Calculated properties

P2-NaCoO$_2$ in P6$_3$/mmc was studied in r2SCAN+U, where its occupation n_3d per Co atom equals 7.2, its barycentre of the filled part of the Co 3d band referenced to the valence band edge E$_v$ equals -1.94 eV, its occupation n_2p per O atom equals 5.1 and its barycentre of the filled part of the O 2p band referenced to the valence band edge E$_v$ equals -3.14 eV.
Within r2SCAN, orthorhombic Ti$_3$MoGa in Cmcm is found to have an occupation n_3d per Ti atom of 2.9, a centre of gravity of the occupied Ti 3d states with respect to the Fermi energy of -1.38 eV, an occupation n_4d per Mo atom of 5.5, a centre of gravity of the occupied Mo 4d states with respect to the Fermi energy of -1.76 eV, an occupation n_4s per Ga atom of 1.1 and a centre of gravity of the occupied Ga 4s states with respect to the Fermi energy of -7.17 eV.
hexagonal Mn$_3$Sn$_2$Ge in P6/mmm was studied in r2SCAN, where its occupation n_4s per Ge atom equals 1.6, its centre of gravity of the occupied Ge 4s states with respect to the Fermi energy equals -8.67 eV, its occupation n_4p per Ge atom equals 2.9 and its centre of gravity of the occupied Ge 4p states with respect to the Fermi energy equals -3.02 eV.
Within r2SCAN, triclinic Cs$_2$Sb$_4$O$_7$ in P$\bar{1}$ is found to have an occupation n_5p per Cs atom of 5.9, a barycentre of the filled part of the Cs 5p band referenced to the valence band edge E$_v$ of -7.72 eV, an occupation n_5s per Sb atom of 1.4, a barycentre of the filled part of the Sb 5s band referenced to the valence band edge E$_v$ of -6.22 eV, an occupation n_5p per Sb atom of 1.6 and a barycentre of the filled part of the Sb 5p band referenced to the valence band edge E$_v$ of -3.23 eV.